Calculated properties

compound & symmetry & system & method & remark & ΔE vs. Pm order [meV atom⁻¹] \\
\hline
ordered Sn$_{0.25}$Ge$_{0.75}$C & C2/m, monoclinic & - & r2SCAN meta-GGA & - & -11.01 \\
Ta$_2$NbCN$_2$ & Cm, monoclinic & Cm atomic arrangement with 56% mixed pairs & PET-OMat-S (machine-learned potential) & - & -0.024 \\
ordered Al$_{0.25}$In$_{0.25}$Ga$_{0.5}$P$_{0.75}$As$_{0.25}$ & Ima2, orthorhombic & - & rSCAN & doubtful: it includes the strain energy of another functional's geometry & -6.561 \\
ordered InSe$_{0.5}$S$_{0.5}$ & Pnma, orthorhombic & - & DFT-LDA & doubtful: it includes the strain energy of another functional's geometry & 0.530 \\
BiSb$_3$Te$_6$ & C2/m, monoclinic & - & PBE+D3(BJ) & - & -0.354 \\
ordered Mg$_{0.25}$Cd$_{0.25}$Zn$_{0.5}$O & Ima2, orthorhombic & - & PBEsol+U & doubtful: it includes the strain energy of another functional's geometry & -0.358 \\
CdMgHg2STe3 & Aem2 & - & DFT (PBE) & - & -0.033 \\
TaNbO$_5$ & P1, triclinic & P1 atomic arrangement with 67% mixed pairs & DFT (PBEsol) & doubtful: the cells may differ in a second way, such as a distortion that only some of them made, so their differences needn't come from the stated change & -3.142 \\